Crystal & Symmetry & Case & Functional & Remark & Result \\
\hline
CuAl0.75Fe0.25S2 & I-42d & random alloy & r2SCAN & - & ⟨d_NN(Al–S)⟩ 2.26 Å; ⟨d_NN(Fe–S)⟩ 2.28 Å \\
BiSbS3 & Pnma & random mixed crystal & r2SCAN+rVV10 & - & ⟨d_NN(Bi–S)⟩ 2.76 Å; ⟨d_NN(Sb–S)⟩ 2.65 Å \\
LaIn0.75Sc0.25O3 & Pnma & random mixed crystal & r2SCAN & - & ⟨d_NN(In–O)⟩ 2.17 Å; ⟨d_NN(Sc–O)⟩ 2.12 Å \\
W0.5Cr0.5 & Im-3m & random mixed crystal & r2SCAN & - & average first-neighbour W–W interatomic distance 2.67 Å; ⟨d_NN(W–Cr)⟩ 2.64 Å; average first-neighbour Cr–Cr interatomic distance 2.63 Å \\
Cu2Zn0.25Co0.75GeS4 & I-42m & random mixed crystal & r2SCAN & - & ⟨d_NN(Zn–S)⟩ 2.34 Å; ⟨d_NN(Co–S)⟩ 2.29 Å \\
Al1.75Sc0.25O3 & R-3c & random mixed crystal & r2SCAN & - & ⟨d_NN(Al–O)⟩ 1.93 Å; ⟨d_NN(Sc–O)⟩ 2.06 Å \\
YGe0.5Ga0.5 & Cmcm & random mixed crystal & r2SCAN & - & average first-neighbour Ge–Ge interatomic distance 2.68 Å; ⟨d_NN(Ge–Ga)⟩ 2.61 Å; average first-neighbour Ga–Ga interatomic distance 2.58 Å \\
Hg0.75Mn0.25Se & F-43m & random mixed crystal & r2SCAN+rVV10 & - & ⟨d_NN(Hg–Se)⟩ 2.66 Å; ⟨d_NN(Mn–Se)⟩ 2.53 Å \\
YNb0.65Ta0.35O4 & C2/c & random mixed crystal & r2SCAN & - & ⟨d_NN(Nb–O)⟩ 1.89 Å; ⟨d_NN(Ta–O)⟩ 1.90 Å \\
Nb0.733Ta0.267C & Fm-3m & random mixed crystal & r2SCAN & - & ⟨d_NN(Nb–C)⟩ 2.24 Å; ⟨d_NN(Ta–C)⟩ 2.23 Å \\
ZnSn0.625Si0.375P2 & I-42d & random mixed crystal & r2SCAN & - & ⟨d_NN(Sn–P)⟩ 2.50 Å; ⟨d_NN(Si–P)⟩ 2.29 Å \\
Hf0.633Zr0.367S3 & P21/m & random alloy & r2SCAN+rVV10 & - & ⟨d_NN(Hf–S)⟩ 2.62 Å; ⟨d_NN(Zr–S)⟩ 2.64 Å \\
Fe0.733Co0.267Ti2S4 & C2/m & random alloy & r2SCAN & One of its two starts of the spins gave no result, and may have been far lower, so its energies are only upper limits & ⟨d_NN(Fe–S)⟩ 2.45 Å; ⟨d_NN(Co–S)⟩ 2.43 Å \\
Zr0.762W0.238S2 & P-3m1 & random mixed crystal & r2SCAN+rVV10 & - & ⟨d_NN(Zr–S)⟩ 2.56 Å; ⟨d_NN(W–S)⟩ 2.47 Å \\
BaIr0.25Rh0.75In2 & Cmcm & random mixed crystal & r2SCAN & - & ⟨d_NN(Ba–Ir)⟩ 3.10 Å; ⟨d_NN(Ba–Rh)⟩ 3.06 Å; ⟨d_NN(Ir–In)⟩ 2.80 Å; ⟨d_NN(Rh–In)⟩ 2.80 Å \\
GaSb0.889As0.111 & F-43m & random mixed crystal & r2SCAN+rVV10 & - & ⟨d_NN(Ga–Sb)⟩ 2.64 Å; ⟨d_NN(Ga–As)⟩ 2.49 Å \\